Within HSE06 on r2SCAN geometries, an In atom (bonded to 5 O; to 4 O without the defect; 3.46 Å from the defect) at an O vacancy holding one H (charge -1; as H on metal; the missing O was bonded to 3 Ga; nearest metals Ga at 1.9 Å, Ga at 2.4 Å, Ga at 2.5 Å, Ga at 2.7 Å and Zn at 3.4 Å) in amorphous InGaZnO4 (cooled at 3 K/ps) (remark: such values missed their lab check, which had only other elements; a learned potential made the glass; it may ionize in a larger cell; metals trap two of the electrons, and in HSE06 such forms are almost never as stable as charge +1) is found to have a nuclear quadrupole interaction constant C_Q(¹¹⁵In) of 160 MHz.